At the r2SCAN meta-GGA level, H_i point defect near the interface of a-Al2O3 on a-InGaZn4O7 (1.2 Å into the amorphous InGaZn4O7 from interface 1, bonded to 1 O at charge +1, bonded to 1 In at charge -1) (remark: one site in one model; one charge is only metastable; its depth differs with its charge; the same calculation in HSE06 missed its lab check) shows a +1/0 CTL referenced to the VBM of amorphous InGaZn4O7 of 4.02 eV and a +1/-1 CTL referenced to the VBM of amorphous InGaZn4O7 of 2.45 eV.

According to HISS, O-deficient site (V_O) with added N close to the a-HfO2/a-InGaZn4O7 interface (2.7 Å into the amorphous InGaZn4O7 from interface 1) (remark: one site in one model; a metastable level in HSE06; the glass itself may hold the carrier; includes a wider rearrangement of the stack; the same calculation in HSE06 missed its lab check) has a +2/+1 CTL referenced to the VBM of amorphous InGaZn4O7 of 2.83 eV.